First-principles data

| compound | space group | theory | result | experimental value |
|---|---|---|---|---|
| ordered Ca0.5Sr0.5ZrO3 | Cmmm, #65 | DFT (r2SCAN) | D_calc 4.947 g/cc; mean nearest-neighbour distance 2.181 Å; lattice constant a 8.058 Å; unit-cell parameter b 8.125 Å; c lattice constant 4.164 Å; ⟨dNN⟩ (Ca site, 12-fold coordination) 2.900 Å | - |
| geversite (platinum diantimonide) | - | DFT (PBE) | Hill-averaged Poisson ratio 0.265; longitudinal wave speed cL in a polycrystal 4.185 km s⁻¹; aggregate shear-wave velocity VS 2.366 km s⁻¹; θD from the mean sound velocity 271.9 K | Debye temperature 325 K (single crystal, 300 K, calorimetric, approximate, heat capacity) |